LDA+SOC gives substitutional Pb on the Sb site (Pb_Sb) in Sb2S3 (antimony sulfide) (space group R-3m, rhombohedral) (-0.5% equibiaxial strain parallel to (0001), Pb doping level 25%) a calculated highest occupied to lowest unoccupied eigenvalue gap of 0.000 eV.
r2SCAN predicts that substitutional In on the Cd site (In_Cd) in CdO (cadmium oxide) (space group P4_2/mnm, tetragonal) (on 1 of 16 sublattice sites) has a calculated highest occupied to lowest unoccupied eigenvalue gap of 0.000 eV.
PBEsol predicts that Hf substituting for Nb (site 3 of 3) in TaNb5N6 (space group Pmm2) (20% Hf) has a calculated highest occupied to lowest unoccupied eigenvalue gap of 0.000 eV.
PW91 gives substitutional Cd on the In site (Cd_In) (site 1 of 5) in In5AlSb6 (space group Cm, monoclinic) (10% Cd-doped) a calculated highest occupied to lowest unoccupied eigenvalue gap of 0.000 eV.
LDA gives substitutional La on the Ba site (La_Ba) in BaAuAs (space group P6_3/mmc, hexagonal) (on 1 of 8 sublattice sites) a calculated highest occupied to lowest unoccupied eigenvalue gap of 0.000 eV.
HSE06@PBE gives substitutional N on the O site (N_O) (site 1 of 3) in HfSi3O8 (space group C2/m, monoclinic) (6.25% N-doped) a calculated highest occupied to lowest unoccupied eigenvalue gap of 3.377 eV, a total magnetization of the cell of 1 Bohr magnetons and a largest local magnetic moment (spin contribution) of 0.306 Bohr magnetons.
r2SCAN+rVV10 gives Ge11Si (space group P1, triclinic) a calculated highest occupied to lowest unoccupied eigenvalue gap of 0.158 eV.
PBEsol0 predicts that HfPtSi (space group Pnma, orthorhombic) has a calculated highest occupied to lowest unoccupied eigenvalue gap of 0.000 eV.
LDA predicts that substitutional Cl on the Se site (Cl_Se) (next to 3 Bi and 3 Sb) in SnBiSbSe4 (space group R3m, rhombohedral) (on 1 of 16 sublattice sites) has a calculated highest occupied to lowest unoccupied eigenvalue gap of 0.000 eV.
PBEsol gives substitutional Mo on the W site (Mo_W) in hexagonal tungsten disilicide (on 1 of 9 sublattice sites) a calculated highest occupied to lowest unoccupied eigenvalue gap of 0.000 eV.
PBEsol gives OsRuAl4 (space group C2/m) a calculated highest occupied to lowest unoccupied eigenvalue gap of 0.021 eV.
PW91 predicts that In7As6Sb (space group I-4m2, tetragonal) has a calculated highest occupied to lowest unoccupied eigenvalue gap of 0.000 eV.